DFT results

Within r2SCAN on HSE06 geometries, the calcium-calcium pair (Ca(Al)–Ca(Al)) in AlN (charge 0, spin 1, about C1 symmetry, nucleus: Ca with 5 N at 2.16 to 2.70 Å, part of the defect, 2.27 Å from the atom with the most spin) (remark: the isotropic part lacks core polarization) is found to have an isotropic ⁴³Ca hyperfine coupling a of -1.48 MHz and an anisotropic ⁴³Ca hyperfine constant b (A∥ = a + 2b) of -4.47 MHz.